Compound & Symmetry & Case & Method & Remark & Result \\
\hline
bare cubic bixbyite In$_2$O$_3$(111) & - & band of the skeletal bend at Mo bonded to Cl and three O (mixed with the skeletal bend at In bonded to six O; one mode per cell) at the reacting site after the step MoO2Cl2 → MoO2Cl* + Cl*, A$_{cell}$ = 1.8 nm² & rev-vdW-DF2 & such values missed their lab check in r2SCAN+rVV10; other bonds also changed, which the equation doesn't show; the product may have lower forms & harmonic wavenumber 322 1/cm \\
HfF4(100) & - & ligand transfer F* + In(CH3)3 → CH3* + InF(CH3)2, which hands CH3 to a top Hf atom (originally bonded to 6 F), 1.52 nm² cell & r²SCAN+rVV10 & not checked against measurements & E$_{ads}$ of the reactant prior to reaction (more negative = stronger binding) -1.16 eV; energy of reaction between the separated reactants and the separated products 0.97 eV; reaction energy with products still adsorbed, relative to the separated reactants -1.18 eV; energy to desorb the gaseous product 2.15 eV \\
diamond(100)-(2×1), with one H on each dimer atom & - & etch step (*C)2(*CH)CH + HF(g) + HF(g) → (*C)2(*CH)CF + HF(g) + H2(g) (HF replacing H, with a second HF as the proton's relay), 1.01 nm² slab model & r²SCAN+rVV10 & the saddle may be that of another motion & zero-point energy term ΔZPE in the reaction barrier from the adsorbed state -0.28 eV; ΔE$_{ZPE}$ of the transition state vs. separated reactants -0.17 eV \\
gas-phase formation of RuHCl₃ and SiHCl₃ from RuCl₄ and SiH₂Cl₂ via ligand exchange & - & - & r²SCAN-D4//ωB97X-D3(BJ) & not checked against measurements; a ground state's spin is unsure & ΔH$_{rxn}$ at 298 K -66.1 kJ mol⁻¹ \\
rearranged form of amorphous Al2O3 with F, then modified (O replaced by 2 F: 5.4 per nm²) & - & recoil ejection of AlF from the surface, kick along the outward normal to the group AlF as a whole with ligands that it shared with its neighbours, which has 1 Al-O, 3 Al-F and 1 F-Al bonds to the surface and whose Al lies 2.14 Å below the highest atom, 1.11 nm² cell at 0 K & PBEsol on r²SCAN geometries & not checked against measurements; a learned potential made the glass & energy cost of removing a neutral AlF group with both fragment and surface held rigid 13.10 eV \\
Ga_Ni in a-Ni$_{60}$Nb$_{40}$ & - & unweighted average over sites & DFT-r2SCAN & not checked against measurements; a learned potential made the glass; only 2 sites gave a value & E$_{sub}$ (vs. bulk Ga and bulk Ni) -0.19 eV \\
indium gallium oxide (amorphous, 3 In per 1 Ga) & - & In atom (bonded to 5 O; to 6 O without the defect; 2.51 Å from the defect) at an O vacancy (charge +2; the missing O was bonded to 2 In and 1 Ga; nearest metals Ga at 2.0 Å, In at 2.5 Å, In at 3.0 Å, In at 3.2 Å and Ga at 3.4 Å) & DFT-r2SCAN & not checked against measurements; a learned potential made the glass; includes a lasting rearrangement of the glass; without the cell's charged background, about 0.2 eV higher per unit of positive charge; with the core hole its sign may differ & initial-state indium 1s core-electron binding energy minus its mean value in the film without defects -0.27 eV; ΔE$_B$(In 1s, initial state) with respect to the same site in the defect-free cell -0.06 eV \\
Ta & P4$_2$/mnm, no. 136 & boron interstitial, B at the most stable site, with 7 Ta neighbors, α-rhombohedral boron reference & DFT-r2SCAN & this method missed its lab check on heats of solution & energy of solution ΔE$_{sol}$ (ZPE not included) -0.43 eV \\
polar orthorhombic HfO$_2$ (space group Pca2_1) with 6.25% of the cations replaced by Y and 6.25% by Nb & - & ε = +2% (biaxial), (001) film, Hf$_{28}$Y$_2$Nb$_2$O$_{64}$ SQS supercell, uniform P reversal, spacer and polar layers trading places & DFT-PBEsol & not checked against measurements & polarization switching barrier 11.3 meV per formula unit; ΔE(reversed − initial), same dopant site occupancy -1.5 meV per formula unit; spontaneous polarisation along c, taken as half the switched charge 46.1 μC/cm2 \\
tetragonal polymorph of HfO$_2$ (P42/nmc) with 6.25% of its cation sites taken by Mg and 12.5% by Nb & - & cell and ions relaxed to zero stress, single Hf$_{26}$Nb$_4$Mg$_2$O$_{64}$ SQS cell & DFT-PBEsol & not checked against measurements; the tetragonal cell is distorted, and is tetragonal only on average & smallest pseudocubic lattice constant 5.026 angstrom; pseudocubic lattice parameter b$_{pc}$, with a$_{pc}$ ≤ b$_{pc}$ ≤ c$_{pc}$ 5.048 angstrom; pseudocubic long-axis length 5.171 angstrom \\
hydroxylated α-cristobalite SiO$_2$(101) (single silanols, 4.9 OH/nm²) & - & reaction Y-O-H* + InMe3 → Y-O-InMe2* + CH4 (next cycle's ligand exchange; following O-H* + YCp3 → O-Y(C5H5)2* + CpH and then O-Y(C5H5)2* + H2O → O-Y(C5H5)(OH)* + CpH and then O-Y(C5H5)(OH)* + H2O → O-Y(OH)2* + CpH; the grafted Y is bonded to three O and one OH of the surface), lateral cell size 1.63 nm² & transition-state theory on r²SCAN+rVV10 & this method missed its lab check on barriers; a surface group had already gained or lost an atom, unlike in the equation; the reference surface relaxed to a lower form; the starting fragment isn't quite the equation's & log10 of the first-order rate constant in s⁻¹ for barrier crossing from the adsorbed state at 400 °C 4.7 \\
gallium zinc oxide (amorphous, 2 Ga per 1 Zn) & - & O atom (bonded to 2 Ga and 1 Zn; 3.00 Å from the defect) at an O vacancy (charge 0; the missing O was bonded to 2 Ga and 1 Zn; nearest metals Ga at 1.5 Å, Ga at 1.5 Å, Zn at 2.3 Å, Ga at 2.9 Å and Ga at 3.3 Å) & DFT-r2SCAN & not checked against measurements; a learned potential made the glass; with the core hole its sign may differ & initial-state oxygen 1s core-electron binding energy minus its mean value in the film without defects 0.15 eV; ΔE$_B$(O 1s, initial state) with respect to the same site in the defect-free cell 0.11 eV \\
bare β-Si3N4(10-10) & - & surface N atom (bonded to 2 Si, and to C of the adsorbate; level with the adsorbate-free surface's top heavy atom; one of 2 alike) beside intact adsorbed CO, coverage 0.76 per nm² & r²SCAN ΔSCF on r²SCAN+rVV10 geometries & its lab check passed, but had no case like this; a bond of the surface opens & E$_B$(N 1s) (adsorbate-free surface E$_{vac}$ = 0, calibrated to one experimental line) 403.76 eV; nitrogen 1s core-electron binding energy shift (ΔCEBE) from the same level in the substrate 0.24 eV; initial-state contribution to the N 1s core-level shift relative to the substrate peak 0.02 eV; final-state (screening) contribution to the N 1s binding energy shift from the substrate line 0.22 eV \\
Si-O scission by H$_3$PO$_4$(aq) in SiF$_3$-OTi(OH)$_3$ (Ti silicate cluster) & - & 1 M etchant, 3 more waters treated explicitly, associative channel & PBE0-D3(BJ)/SMD//B3LYP-D4 & this method missed its lab check; the change with temperature is unreliable; the vibrations don't confirm a saddle; the metal has fewer neighbors than in many solids, so may react far more easily than its film; the metal may hold too few waters; forms with a further bridge, which can be much lower, were left out & base-10 logarithm of the per-bond Eyring rate in s⁻¹ at 80 °C and an etchant concentration of 1 mol L⁻¹ 3.9; base-10 logarithm of the per-bond Eyring rate in s⁻¹ at 160 °C and an etchant concentration of 1 mol L⁻¹ 3.4 \\
H/Ge(100)-(2×1) with H-Ge-Ge-H dimers & - & etch step (*Ge)2(*GeH)Ge(NH2) + HF(g) → (*Ge)2GeF(NH2) + *GeH2 (HF breaking the Ge-Ge dimer bond), 1.28 nm² slab model & HSE06-D3(BJ)//r²SCAN+rVV10 with a ωB97M-V cluster correction & r2SCAN+rVV10 missed its lab check on barriers; a higher saddle may lie on the way & activation energy from the adsorbed state 1.60 eV; energy of the transition state with respect to the infinitely separated reactants 0.92 eV; E$_a$ (reverse) 1.58 eV \\
elementary step AlCl₃* → AlCl₂* + Cl* on the Al termination of Al₃Ta(110) at 15.1 nm⁻² F precoverage & - & slab cell with a surface area of 1.4 nm² & rev-vdW-DF2 & this method missed its lab check on clean surfaces' barriers; the surface itself rearranges; the layer rearranges into a lower form than its reference; it may split as it lands; counts from the reactant's rearranged layer; the search may have missed a lower arrangement of the layer; may include a further rebuilding of the surface & activation energy from the adsorbed reactant 0.19 eV \\